Calculated properties

With r2SCAN, we obtain for MoGeSi (P4/nmm, No. 129) an electrical resistivity at 300 K of 15.4 μΩ·cm.
With r2SCAN, we obtain for Ir$_5$Hf$_2$Si$_3$ (Cmc2$_1$, No. 36) an electrical resistivity at 300 K of 105.0 μΩ·cm.